We ran optB88-vdW on a neutral N interstitial (Nᵢ) in YAg₂Si₂ [#139] (25-atom cell, from the pure elements) (remark: doubtful: it includes the strain energy of another functional's geometry) and found that its formation enthalpy is 0.35 eV.

When a neutral N monovacancy (V_{N}) (site 4 of 6) in BaWN₃ [#1] (30-atom cell, from the pure elements) is calculated with vdW-DF3-opt2 (remark: doubtful: it includes the strain energy of another functional's geometry), the formation enthalpy is 2.59 eV.